A Sr-for-Y substitution (Sr_{Y}) in M'-YTaO4 (space group P2/c) (1 in 4) was studied in r2SCAN+D3(BJ)-ATM, where its substitution energy equals 4.89 eV.
Within DFT (LDA), an O-for-F substitution (O_{F}) (site 2 of 6) in triclinic BaRh2F12 (space group P-1) (1 in 24) (remark: doubtful: the moment doesn't fit the electron count, so bands are partly filled on this k-mesh) is found to have a calculated largest energy gap near the Fermi level of 0.939 eV and a calculated E_LUMO − E_HOMO of 0.000 eV.